Simulation summary

According to DFT-r2SCAN, tetragonal RuNi3Al4(110) in No. 123 (8.3 Å film) has a mean density of states in a window of roughly ±0.2 eV centred on EF of 0.457 states/eV per atom.
According to DFT-r2SCAN, monoclinic ordered Sn0.125Ge0.875 in No. 12 has an a-axis length of 14.19 Å, a unit-cell parameter b of 8.199 Å and a unit-cell parameter c of 7.087 Å.
At the r2SCAN+D3(BJ)-ATM level, rhombohedral Sc4Ru2ZnGa in No. 166 shows a mean density of states in a window of roughly ±0.4 eV centred on EF of 0.504 states/eV per atom.
According to TM, orthorhombic Rb2AgTaS4(010) in No. 70 (16.9 Å film) has a VBM depth below vacuum of 4.9 eV.
At the DFT-PBEsol level, orthorhombic Co3IrAl2Ga2 in No. 47 shows a ΔE_mix vs. Pmmm Co3IrAl4 and Pmmm Co3IrGa4 of 1.592 meV/atom, a polycrystalline Poisson's ratio ν (Hill average) of 0.299, a speed of sound (longitudinal, polycrystalline) of 5.888 km s⁻¹, an aggregate shear-wave velocity VS of 3.153 km s⁻¹ and a Debye temperature ΘD from the average sound velocity of 457.9 K.
According to HISS, the (10-10) surface of Mn5Rh in P-62m (15.1 Å film) has a calculated energy band gap of 0.0 eV.
According to r2SCAN+D3(BJ), the (110) surface of Zr3GeO in Cmcm (6.7 Å film) has a mean density of states in a window of roughly ±0.2 eV centred on EF of 0.801 states/eV per atom.
At the BEEF-vdW level, V substituting for Ta in TaB in Cmcm (1 in 14) (remark: doubtful: it includes the strain energy of another functional's geometry) shows an energy of substitution of 0.3 eV.
At the DFT-r2SCAN level, monoclinic Ti2Ta2C3(001) in No. 12 (15.5 Å film) shows a surface energy σ of 2.4 J/m^2.
According to DFT-r2SCAN, a Hg dopant on a Cu site in tetragonal copper cobalt tin selenide (Cu2CoSnSe4) in No. 121 (1 in 8) has an a-axis length of 5.712 Å, a unit-cell parameter c of 11.38 Å, a mean dopant-site bond length (CN = 4) of 2.648 Å and an atomic volume change ΔΩ/Ω0 of 2.723 %.
At the rVV10 level, V2Sn3S10 in C2/m (remark: without LO-TO splitting) shows a highest Γ-point phonon frequency of 358 cm-1.
At the DFT-PBEsol level, orthorhombic ordered Mg0.75Hg0.25Se0.5Te0.5 in No. 38 shows a formation energy of -0.8 eV per atom.
At the r2SCAN-L level, a Rh dopant on an Ir site in cubic Ir4Cu3O12 in No. 204 (1 in 8) (remark: doubtful) shows a total spin magnetic moment of the cell of 0.015 μB.
According to DFT-r2SCAN, a Ti dopant on a Cr site in rock-salt chromium nitride in No. 225 (1 in 16) (remark: not the ground state; doubtful) has a total spin magnetic moment of the cell of 42.52 μB.
According to DFT-HSE06, a Se dopant on an O site (site 1 of 9) in breyite (calcium metasilicate) (1 in 36) (remark: doubtful: it includes the strain energy of another functional's geometry) has an energy of substitution of 4.9 eV.
At the DFT-r2SCAN level, monoclinic ordered Ga0.75Al0.25As0.5Sb0.5 in No. 8 shows a calculated energy band gap of 0.0 eV.
At the DFT-PBEsol level, tetragonal AuGaSe2(101) in No. 121 (5.1 Å film) shows a VBM depth below vacuum of 5.7 eV.
According to DFT-PBEsol, a Cr dopant on a Ti site in NiAs-type titanium monoselenide in No. 194 (1 in 18) has a mean density of states in a window of roughly ±0.4 eV centred on EF of 0.662 states/eV per atom, a spin polarisation in the vicinity of the Fermi level of 4.68 %, a total spin magnetic moment of the cell of 1.879 μB and a largest local spin magnetic moment μ_spin of 2.728 μB.
At the DSH level, monoclinic zinc tungstate shows a calculated largest spacing between adjacent energy levels near the Fermi level of 5.389 eV and a calculated E_LUMO − E_HOMO of 5.389 eV.
At the PET-OMAD-S (machine-learned potential) level, Ti2V3W in R-3m shows a mean atomic volume of 15 Å^3/atom.
At the SevenNet-0 (machine-learned potential) level, V substituting for Al (11-fold site) in Cu2Al3 in P-3m1 (1 in 18) shows an energy of substitution of 0.3 eV.
According to DFT-PBEsol, tetragonal Pt4CoCuAl6 in No. 139 has an optical reflectivity at a wavelength of 589 nm of 52.80 %, a RI at 589 nm of 2.701, a k at 589 nm of 3.032, a RI at 193 nm of 2.008 and a k at 193 nm of 1.947.
According to DFT-PBEsol, Sn substituting for Mg (14-fold site) in Mg5PdAl in P4/mmm (1 in 20) has an energy of substitution of -0.1 eV.
According to DFT-HSE06, a N dopant on an O site in a sheet of Pb2CdO2I2 (1 in 10) has an electron affinity χ of 4.8 eV.